DFT results

Calculations on substitutional O on the N site complexed with a Ga vacancy defect (O_{N}–Vac_{Ga}) in wurtzite gallium nitride (charge -1, spin 1/2, about C1 symmetry, nucleus: Ga with 4 N at 1.95 to 1.96 Å, 3.49 Å from the atom with the most spin) with HSE06 hybrid DFT yield a ⁶⁹Ga quadrupole coupling constant of 2.23 MHz, an asymmetry of the EFG tensor of 0.54, a net spin within the atom's Voronoi cell of -0.002 electrons and a site-projected net spin of p character (PAW sphere) of -0.001 electrons.
With HSE06 hybrid DFT, we obtain for substitutional N on the O site (N_{O}) in IGZO [P2/m] (Ga and Zn ordered in rows, charge +1, spin 1, on the O site with 2 Ga and 2 Zn at a mean 1.99 Å, about Cs symmetry, nucleus: Ga with 4 O at 1.84 to 1.88 Å, 2.67 Å from the atom with the most spin) (remark: this charge is never the stable one) a ⁶⁹Ga quadrupole coupling constant of -8.16 MHz, an asymmetry of the EFG tensor of 0.54, a net spin within the atom's Voronoi cell of -0.001 electrons, a PAW-sphere s spin population of the atom of -0.003 electrons, a site-projected net spin of p character (PAW sphere) of -0.005 electrons and a N_d↑ − N_d↓ in the atom's PAW sphere of 0.002 electrons.
Calculations on Mn on Ga's site in β-Ga2O3 [C2/m] (charge 0, spin 2, on the Ga site with 6 O at a mean 2.00 Å, about C1 symmetry, nucleus: Ga with 6 O at 1.90 to 2.13 Å, 3.06 Å from the atom with the most spin) with HSE06 hybrid DFT yield a ⁶⁹Ga quadrupole coupling constant of 11.5 MHz, an asymmetry of the EFG tensor of 0.73, a net spin within the atom's Voronoi cell of 0.003 electrons, a PAW-sphere s spin population of the atom of 0.002 electrons and a site-projected net spin of p character (PAW sphere) of 0.001 electrons.